N diffusion toward the bulk at the Ru(0001) surface, nitrogen coverage 1.7 nm⁻², from the most favorable site on the surface to the most favorable one at most 2.15 Å beneath it by r²SCAN+rVV10 on rescaled rev-vdW-DF2 geometries => overall activation barrier E_a (not ZPE-corrected) 2.90 eV
α-cristobalite SiO2(101) with 4.9 single silanols per nm², reaction O-H* + Ni(acac)2 → O-Ni(acac)* + Hacac (first ligand exchange), 1.63 nm² cell by ωB97M-V//r²SCAN+rVV10 (remark: r2SCAN+rVV10 missed its lab check on barriers; a spin crossing wasn't calculated) => effective energy barrier including the desorption step (largest climb from any state to any later state) 1.24 eV
pristine Mo(110) surface, reaction F* + BF2* → BF3 (ligand's removal by a reducing agent's fragment; following BF3 → BF2* + F*; the grafted B is bonded to two Mo of the surface), surface supercell of 1.12 nm² by RPBE//r²SCAN+rVV10 (remark: not checked against measurements; a higher saddle may lie on the way) => effective energy barrier including the desorption step (largest climb from any state to any later state) 0.37 eV
Cl/Si(110), reaction GeH4(g) + Cl* → GeH3* + HCl(g) (exchange with a surface group; the two bonds swap partners) at a surface Si atom, surface supercell of 1.25 nm² by ωB97M-V//r²SCAN+rVV10 with a CCSD(T) cluster correction (remark: not checked against measurements; includes a rearrangement after desorption; includes the strain of a crowded layer) => effective energy barrier including the desorption step (largest climb from any state to any later state) 3.68 eV
inward diffusion of N at the Rh(100) surface, 1.7 N atoms/nm², from its most stable site on the surface to that up to 2.15 Å deep by RPBE on rescaled rev-vdW-DF2 geometries => overall activation barrier E_a (not ZPE-corrected) 1.57 eV
Cl-covered Ir(111) (3.9 Cl atoms per nm² on the terrace), etch step *IrCl2 + *Cl → IrCl3(g) (the Ir is an adatom, and takes Cl from the terrace), cell area 1.02 nm² by r²SCAN+rVV10 (remark: not checked against measurements; the open-shell product is less sure) => overall activation barrier including product desorption (maximum energy increase from any state to a subsequent one) 4.64 eV
monoclinic HfO2(-111) with hydroxyl coverages of 2.3 OH/nm² (terminal) and 2.3 OH/nm² (bridging), reaction O-H* + Ir(acac)3 → O-Ir(acac)2* + Hacac (first ligand exchange), surface supercell of 1.31 nm² by ωB97M-V//r²SCAN+rVV10 (remark: r2SCAN+rVV10 missed its lab check on barriers) => effective energy barrier including the desorption step (largest climb from any state to any later state) 3.34 eV